{"compound": "ordered Cs0.5K0.5Ga0.5In0.5Cl3", "space_group": "R3", "method": "PET-MAD-S 1.6 (machine-learned potential)", "G_Hill [GPa]": 5.80, "Hill Young's modulus EH [GPa]": 15.70, "C11 [GPa]": 24.62, "C12 [GPa]": 13.57, "C13 [GPa]": 14.40, "C33 [GPa]": 28.42}
{"compound": "Cu-Au-Ag compound Cu2Au2Ag", "space_group": "C2/c", "method": "EAM (force field)", "G_Hill [GPa]": 33.97, "Hill Young's modulus EH [GPa]": 94.22, "highest zone-center phonon frequency of the computed cell [cm^-1]": 198.2, "mixing enthalpy with respect to Immm Au4Ag and Immm Cu4Ag [meV atom⁻¹]": -86.55, "Hill-averaged Poisson ratio": 0.387, "polycrystalline longitudinal sound velocity [km/s]": 3.643}
{"compound": "TiNiPt3", "space_group": "Cm", "method": "SevenNet-l3i5 (machine-learned potential)", "G_Hill [GPa]": 54.92, "Hill Young's modulus EH [GPa]": 152.0, "highest zone-center phonon frequency of the computed cell [cm^-1]": 206.6, "mixing enthalpy with respect to I4/m TiNi4 and I4/m TiPt4 [meV atom⁻¹]": -16.05, "Hill-averaged Poisson ratio": 0.384, "polycrystalline longitudinal sound velocity [km/s]": 4.315}
{"compound": "BaSrMgMoO6", "space_group": "F-43m", "method": "MACE-MPA-0 (machine-learned potential)", "G_Hill [GPa]": 71.39, "Hill Young's modulus EH [GPa]": 179.5, "highest zone-center phonon frequency of the computed cell [cm^-1]": 764.7, "Hill-averaged Poisson ratio": 0.257, "polycrystalline longitudinal sound velocity [km/s]": 6.300, "vt (polycrystal) [km/s]": 3.601}
{"compound": "ordered VNi2Al0.5Ga2.5", "space_group": "I4/mmm", "method": "PET-OMat-S (machine-learned potential)", "G_Hill [GPa]": 55.83, "Hill Young's modulus EH [GPa]": 148.8, "highest zone-center phonon frequency of the computed cell [cm^-1]": 318.2, "mixing enthalpy with respect to P4/mmm VNi2Al3 and P4/mmm VNi2Ga3 [meV atom⁻¹]": -17.03, "Hill-averaged Poisson ratio": 0.333, "polycrystalline longitudinal sound velocity [km/s]": 5.398}
{"compound": "ordered Zn0.2Hg0.8S0.2Se0.2Te0.6", "space_group": "Cm", "method": "Stillinger-Weber (force field)", "G_Hill [GPa]": 16.92, "Hill Young's modulus EH [GPa]": 45.62, "Hill-averaged Poisson ratio": 0.348, "polycrystalline longitudinal sound velocity [km/s]": 3.071, "vt (polycrystal) [km/s]": 1.482, "Debye characteristic temperature from elastic data [K]": 160.8}
{"compound": "ZnIn2Se4 (zinc indium selenide)", "space_group": "R3m", "method": "rVV10", "G_Hill [GPa]": 13.85, "Hill Young's modulus EH [GPa]": 37.23, "C11 [GPa]": 73.13, "C12 [GPa]": 35.04, "C13 [GPa]": 21.87, "C33 [GPa]": 59.47}
{"compound": "RbGaGeBrCl5", "space_group": "P1", "method": "DFT-PBEsol", "G_Hill [GPa]": 5.40, "Hill Young's modulus EH [GPa]": 14.42, "highest zone-center phonon frequency of the computed cell [cm^-1]": 284.2, "Hill-averaged Poisson ratio": 0.335, "polycrystalline longitudinal sound velocity [km/s]": 2.717, "vt (polycrystal) [km/s]": 1.353}
{"compound": "BeZn3S2Se2", "space_group": "Pm", "method": "PET-MAD-S 1.6 (machine-learned potential)", "G_Hill [GPa]": 35.70, "Hill Young's modulus EH [GPa]": 91.72, "Hill-averaged Poisson ratio": 0.284, "polycrystalline longitudinal sound velocity [km/s]": 5.139, "vt (polycrystal) [km/s]": 2.821, "Debye characteristic temperature from elastic data [K]": 346.3}
{"compound": "ordered Ba0.5Ca0.5Zn0.5Cd0.5", "space_group": "F-43m", "method": "PET-OMat-S (machine-learned potential)", "G_Hill [GPa]": 14.43, "Hill Young's modulus EH [GPa]": 35.92, "C11 [GPa]": 41.54, "C12 [GPa]": 14.44, "C44 [GPa]": 15.04, "Hill-averaged Poisson ratio": 0.245}
{"compound": "NbNiSi (niobium nickel silicide)", "space_group": "P4/nmm", "method": "MACE-MPA-0 (machine-learned potential)", "G_Hill [GPa]": 97.02, "Hill Young's modulus EH [GPa]": 251.9, "C11 [GPa]": 278.1, "C12 [GPa]": 176.0, "C13 [GPa]": 154.3, "C33 [GPa]": 350.0}
{"compound": "TiCrSi3C5", "space_group": "P3m1", "method": "DFT-PBEsol", "G_Hill [GPa]": 86.72, "Hill Young's modulus EH [GPa]": 227.6, "C11 [GPa]": 376.4, "C12 [GPa]": 125.7, "C13 [GPa]": 109.1, "C33 [GPa]": 374.5}
{"compound": "K4ZnSb2 (potassium zinc antimonide)", "space_group": "R-3m", "method": "DFT-PBEsol", "G_Hill [GPa]": 5.80, "Hill Young's modulus EH [GPa]": 15.22, "C11 [GPa]": 24.54, "C12 [GPa]": 7.82, "C13 [GPa]": 5.86}
{"compound": "ScTaP2", "space_group": "P4/mmm", "method": "SevenNet-0 (machine-learned potential)", "G_Hill [GPa]": 41.16, "Hill Young's modulus EH [GPa]": 113.0, "C11 [GPa]": 204.3, "C12 [GPa]": 173.6, "C13 [GPa]": 77.72, "C33 [GPa]": 264.4}
{"compound": "W-Ir-Cu compound WIrCu", "space_group": "P4/nmm", "method": "PET-OMat-S (machine-learned potential)", "G_Hill [GPa]": 87.50, "Hill Young's modulus EH [GPa]": 232.2, "C11 [GPa]": 389.6, "C12 [GPa]": 117.9, "C13 [GPa]": 185.9, "C33 [GPa]": 263.7}
{"compound": "La2AuCuGe2 (lanthanum gold copper germanide)", "space_group": "P-6m2", "method": "PET-OMat-S (machine-learned potential)", "G_Hill [GPa]": 37.38, "Hill Young's modulus EH [GPa]": 96.18, "C11 [GPa]": 150.2, "C12 [GPa]": 58.50, "C13 [GPa]": 51.92, "C33 [GPa]": 83.24}
{"compound": "Ti2RuSi2", "space_group": "Immm", "method": "PET-OMat-S (machine-learned potential)", "G_Hill [GPa]": 85.93, "Hill Young's modulus EH [GPa]": 220.8, "Hill-averaged Poisson ratio": 0.285, "polycrystalline longitudinal sound velocity [km/s]": 7.104, "vt (polycrystal) [km/s]": 3.898, "Debye characteristic temperature from elastic data [K]": 526.3}
{"compound": "Mg-Au-Al compound Mg4AuAl", "space_group": "I422", "method": "PET-OMAD-S (machine-learned potential)", "G_Hill [GPa]": 19.70, "Hill Young's modulus EH [GPa]": 52.90, "C11 [GPa]": 68.87, "C12 [GPa]": 52.07, "C13 [GPa]": 39.97, "C33 [GPa]": 104.4}
{"compound": "Cd6ZnS7 (cadmium zinc sulfide)", "space_group": "R3m", "method": "Stillinger-Weber (force field)", "G_Hill [GPa]": 41.18, "Hill Young's modulus EH [GPa]": 102.4, "C11 [GPa]": 125.4, "C12 [GPa]": 38.40, "C13 [GPa]": 35.37, "C33 [GPa]": 128.3}
{"compound": "Pd-In compound Pd5In", "space_group": "P-6m2", "method": "PET-MAD-S 1.6 (machine-learned potential)", "G_Hill [GPa]": 40.60, "Hill Young's modulus EH [GPa]": 111.2, "C11 [GPa]": 170.7, "C12 [GPa]": 114.4, "C13 [GPa]": 119.4, "C33 [GPa]": 264.3}
{"compound": "TiRuCu", "space_group": "I4mm", "method": "PET-MAD-S 1.6 (machine-learned potential)", "G_Hill [GPa]": 68.52, "Hill Young's modulus EH [GPa]": 180.0, "C11 [GPa]": 237.4, "C12 [GPa]": 145.1, "C13 [GPa]": 117.8, "C33 [GPa]": 217.8}
{"compound": "Sr2Zn2BiSbF2", "space_group": "P4mm", "method": "PET-MAD-S 1.6 (machine-learned potential)", "remark": "doubtful: the cell is unstable against strain in DFT", "G_Hill [GPa]": 24.59, "Hill Young's modulus EH [GPa]": 63.05, "C11 [GPa]": 108.1, "C12 [GPa]": 15.09, "C13 [GPa]": 33.33, "C33 [GPa]": 61.66}
{"compound": "In2Ga2BSb5", "space_group": "I-4m2", "method": "MACE-MPA-0 (machine-learned potential)", "G_Hill [GPa]": 20.37, "Hill Young's modulus EH [GPa]": 53.73, "C11 [GPa]": 77.95, "C12 [GPa]": 20.44, "C13 [GPa]": 43.69, "C33 [GPa]": 80.31}
{"compound": "PbSn3TeSe3", "space_group": "Amm2", "method": "MACE-MPA-0 (machine-learned potential)", "G_Hill [GPa]": 10.16, "Hill Young's modulus EH [GPa]": 27.72, "Hill-averaged Poisson ratio": 0.364, "polycrystalline longitudinal sound velocity [km/s]": 2.724, "vt (polycrystal) [km/s]": 1.260, "Debye characteristic temperature from elastic data [K]": 135.9}
{"compound": "Ta5VC6 (tantalum vanadium carbide)", "space_group": "P-3m1", "method": "PET-OMat-S (machine-learned potential)", "G_Hill [GPa]": 181.2, "Hill Young's modulus EH [GPa]": 455.3, "C11 [GPa]": 537.5, "C12 [GPa]": 182.6, "C13 [GPa]": 212.1, "C33 [GPa]": 509.1}
{"compound": "Y-Ag-Al compound Y3Ag2Al", "space_group": "P-3m1", "method": "PET-OMAD-S (machine-learned potential)", "G_Hill [GPa]": 27.36, "Hill Young's modulus EH [GPa]": 72.22, "C11 [GPa]": 109.2, "C12 [GPa]": 52.81, "C13 [GPa]": 38.83, "C33 [GPa]": 121.7}
{"compound": "Li2AcAlTeSe2S", "space_group": "P1", "method": "MACE-MPA-0 (machine-learned potential)", "G_Hill [GPa]": 18.91, "Hill Young's modulus EH [GPa]": 48.90, "highest zone-center phonon frequency of the computed cell [cm^-1]": 397.4, "mixing enthalpy with respect to Cm Li2AcAlSe3S and Cm Li2AcAlTe3S [meV atom⁻¹]": 11.17, "Hill-averaged Poisson ratio": 0.293, "polycrystalline longitudinal sound velocity [km/s]": 3.636}
{"compound": "Ba2GaVO6", "space_group": "Fm-3m", "method": "PET-OMAD-S (machine-learned potential)", "G_Hill [GPa]": 91.18, "Hill Young's modulus EH [GPa]": 230.3, "C11 [GPa]": 243.7, "C12 [GPa]": 120.7, "C44 [GPa]": 118.8, "Hill-averaged Poisson ratio": 0.263}
{"compound": "ordered Cd0.5Hg0.5Se0.5S0.5", "space_group": "Cc", "method": "Stillinger-Weber (force field)", "G_Hill [GPa]": 28.03, "Hill Young's modulus EH [GPa]": 72.46, "highest zone-center phonon frequency of the computed cell [cm^-1]": 353.8, "mixing enthalpy with respect to I-42d CdHgSe2 and I-42d CdHgS2 [meV atom⁻¹]": 2.752, "Hill-averaged Poisson ratio": 0.293, "polycrystalline longitudinal sound velocity [km/s]": 3.787}
{"compound": "Ti-Pd compound TiPd7", "space_group": "I4/mmm", "method": "EAM (force field)", "G_Hill [GPa]": 39.83, "Hill Young's modulus EH [GPa]": 110.6, "C11 [GPa]": 191.9, "C12 [GPa]": 148.8, "C13 [GPa]": 151.2, "C33 [GPa]": 194.8}
{"compound": "Ba3SeO6", "space_group": "R-3", "method": "MACE-MPA-0+D3(BJ) (machine-learned potential)", "G_Hill [GPa]": 22.46, "Hill Young's modulus EH [GPa]": 62.44, "C11 [GPa]": 129.6, "C12 [GPa]": 75.36, "C13 [GPa]": 77.50, "C33 [GPa]": 131.8}
{"compound": "ordered Cs0.5Rb0.5HCl2", "space_group": "I422", "method": "vdW-DF3-opt2", "G_Hill [GPa]": 6.08, "Hill Young's modulus EH [GPa]": 16.12, "C11 [GPa]": 23.96, "C12 [GPa]": 14.81, "C13 [GPa]": 10.87}